{"compound": "CdPbSe2", "space_group": "P-4m2", "method": "PET-MAD-S 1.6 (machine-learned potential)", "single-crystal elastic constant C11 [GPa]": 46.70, "single-crystal elastic constant C12 [GPa]": 30.15, "single-crystal elastic constant C13 [GPa]": 37.99, "single-crystal elastic constant C33 [GPa]": 48.87, "single-crystal elastic constant C44 [GPa]": -35.48}
{"compound": "CaC2", "space_group": "I4/mmm", "method": "PBEsol", "single-crystal elastic constant C11 [GPa]": 104.3, "single-crystal elastic constant C12 [GPa]": 31.92, "single-crystal elastic constant C13 [GPa]": 16.97, "single-crystal elastic constant C33 [GPa]": 249.9, "single-crystal elastic constant C44 [GPa]": -2.11}
{"compound": "NbCu", "space_group": "P63/mmc", "method": "vdW-DF2", "single-crystal elastic constant C11 [GPa]": 144.2, "single-crystal elastic constant C12 [GPa]": 150.8, "single-crystal elastic constant C13 [GPa]": 110.2, "single-crystal elastic constant C33 [GPa]": 172.6, "single-crystal elastic constant C44 [GPa]": 49.52}
{"compound": "BaPb2P2", "space_group": "P-3m1", "method": "PBEsol", "single-crystal elastic constant C11 [GPa]": 59.03, "single-crystal elastic constant C12 [GPa]": 57.35, "single-crystal elastic constant C13 [GPa]": 21.80, "single-crystal elastic constant C33 [GPa]": 47.99, "single-crystal elastic constant C44 [GPa]": 23.65}
{"compound": "TiNbAl2", "space_group": "I-4m2", "method": "SevenNet-0 (machine-learned potential)", "single-crystal elastic constant C11 [GPa]": 152.4, "single-crystal elastic constant C12 [GPa]": 178.4, "single-crystal elastic constant C13 [GPa]": 101.6, "single-crystal elastic constant C33 [GPa]": 181.5, "single-crystal elastic constant C44 [GPa]": 3.50}
{"compound": "SnZnSe2", "space_group": "P-4m2", "method": "PET-MAD-S 1.6 (machine-learned potential)", "remark": "doubtful: the cell is unstable against strain in DFT", "single-crystal elastic constant C11 [GPa]": 50.95, "single-crystal elastic constant C12 [GPa]": 25.98, "single-crystal elastic constant C13 [GPa]": 40.55, "single-crystal elastic constant C33 [GPa]": 75.66, "single-crystal elastic constant C44 [GPa]": -93.99}
{"compound": "InAuPdCu", "space_group": "P3m1", "method": "SevenNet-0 (machine-learned potential)", "remark": "doubtful: the cell is unstable against strain in DFT", "single-crystal elastic constant C11 [GPa]": 96.46, "single-crystal elastic constant C12 [GPa]": 99.26, "single-crystal elastic constant C13 [GPa]": 101.1, "single-crystal elastic constant C33 [GPa]": 168.2, "single-crystal elastic constant C44 [GPa]": 41.85}
{"compound": "InBNAs", "space_group": "R3m", "method": "PET-OMat-S (machine-learned potential)", "single-crystal elastic constant C11 [GPa]": 327.6, "single-crystal elastic constant C12 [GPa]": 138.3, "single-crystal elastic constant C13 [GPa]": 22.07, "single-crystal elastic constant C33 [GPa]": 167.8, "single-crystal elastic constant C44 [GPa]": -37.19}